Computed values

| crystal | space group | case | functional | remark | result |
|---|---|---|---|---|---|
| Ca₃Sr₂Ba | P4/mmm | +2% biaxial strain in the (100) plane | r2SCAN meta-GGA | - | c-axis length 13.84 Å; D_calc 2.334 g/cm³; average nearest-neighbor distance 4.031 Å; shortest bond length from Sr to its first coordination sphere 4.004 Å; longest Sr bond length in the first coordination shell 4.852 Å; strain along the (100) plane normal -3.563 % |
| Au₅AsS₄ | P1̄ | - | r2SCAN meta-GGA | - | cell length a 3.839 Å; unit-cell parameter b 7.383 Å; c-axis length 7.720 Å; D_calc 9.591 g/cm³; average nearest-neighbor distance 2.345 Å |
| W₆TaHfS₁₂Se₄ | Imm2 | - | GFN1-xTB (tight binding) | - | electronic density of states near the Fermi level (within about 0.4 eV) 0.275 states/eV per atom |
| HfNi2Si2 | I4/mmm | - | r2SCAN meta-GGA | - | electronic density of states near the Fermi level (within about 0.2 eV) 0.487 states/eV per atom |
| Ga₄CuIr₃La₂ | P4̄m2 | - | DFT-LDA | doubtful: it includes the strain energy of another functional's geometry | enthalpy of formation -0.62 eV atom⁻¹ |
| Ga₃NbSc₄ | I4/mmm | - | DFT (PBEsol) | - | volume 18.5 Å³ per atom |
| SnAl₅Ru₆ | Cmmm | - | mBEEF | doubtful: it includes the strain energy of another functional's geometry | enthalpy of formation -0.71 eV atom⁻¹ |
| KTaSe2 | P63/mmc | - | WC | - | effective mass of electrons 0.65 m_e |